DFT results

At the transition-state theory on HSE06-D3(BJ)//r2SCAN+rVV10 level, the reaction O-H* + SiHMe3 → O-SiMe3* + H2 (first ligand exchange) on α-cristobalite SiO2(101) with 4.9 single silanols per nm² (1.63 nm² cell) (remark: r2SCAN+rVV10 missed its lab check on barriers) shows a log10 surface reaction rate constant (s⁻¹, from the adsorbed state, 300 °C) of -2.6 and a log10 surface reaction rate constant (s⁻¹, from the adsorbed state, 400 °C) of -0.4.